first transition structure for hydrolytic scission of the Ga-As bond of Ga(OH)2(H2O)-AsH2, a molecular model of GaAs, in water, 6 further explicit waters, in pure water, hydrolysis; at this point: H transfer by ωB97M-V/SMD//B3LYP-D4 => Wiberg bond index of the Ga–As bond to the leaving group 0.78, IAO partial charge of the central Ga 1.14 e, IAO charge on the leaving As 0.12 e